Calculated properties

[r2SCAN+U] CuTa2O6 [No. 14]: density = 8.41 g/cm³, energy above competing phases = 21 meV/atom
[r2SCAN] CdZn2Ge3As2P4 [No. 43]: density = 4.72 g/cm³, energy above competing phases = 24 meV/atom, cohesive energy = 3.13 eV/atom
[HSE06] MgBe2N2 [No. 164]: calculated least direct gap = 6.63 eV, density = 3.11 g/cm³, energy above competing phases = -96 meV/atom
[HSE06] LiSrGaAl2N4 [No. 84]: calculated band gap = 4.08 eV
[r2SCAN+rVV10] OF2 [Imm2], (123) surface: surface energy = 0.09 J/m2
[r2SCAN+rVV10] BiTh3Te2 [No. 123]: net moment = 0.00 μB/atom
[r2SCAN+rVV10] Sn(SO4)2 [No. 147]: net moment = 0.00 μB/atom
[r2SCAN] ordered MnCoGe0.25Si0.75 [No. 6]: volume = 12.2 Å³/atom
[r2SCAN+U] CaCuPt2O6 [No. 65]: bulk modulus = 196 GPa
[r2SCAN] FeNiAs6 [No. 201]: bulk modulus = 119 GPa
[r2SCAN+rVV10, without spin-orbit coupling, averaged at 300 K, over all directions] MgGa2SiAs4 [No. 82]: mean hole mass = 0.45 mₑ
[HSE06] Sn2GeRuS4 [No. 36], temperature: 300: lattice thermal conductivity in its best direction at 300 K by the Boltzmann equation in HSE06 = 4.65 W/(m K), mean lattice thermal conductivity with one isotope of each element at 300 K by the Boltzmann equation in HSE06 = 4.34 W/(m K), share of the heat-carrying phonons' scattering that is by four-phonon collisions at 300 K by the Boltzmann equation in HSE06 = 11.0 %, free path beyond which half of the heat is carried at 300 K by the Boltzmann equation in HSE06 = 53.7 nm, lattice thermal conductivity along a at 300 K by the Boltzmann equation in HSE06 = 4.65 W/(m K), lattice thermal conductivity along b at 300 K by the Boltzmann equation in HSE06 = 4.39 W/(m K)